First-principles data

Within GGA-PBEsol, Zr on Ga's site in zinc-blende GaP in F-43m (charge +1) (remark: from a small supercell, whose images affect the defect strongly) is found to have a Zr–P distance to the 4 nearest P neighbors of 2.50 Å and a stretching force constant between zirconium and each of its 4 nearest phosphorus atoms of 9.0 eV/Å².